| Formula | System | Method | Remark | Energy of segregation from the same kind of site in bulk CuAl<sub>2</sub> to the most stable site (negative if bound) [eV] |
|---|---|---|---|---|
| θ-CuAl<sub>2</sub> (101)[010] symmetric tilt grain boundary with Ag replacing Al | areal solute density 1.08 atoms/nm² | DFT (r2SCAN) | not checked against measurements; a lower structure of the clean boundary exists | -0.26 |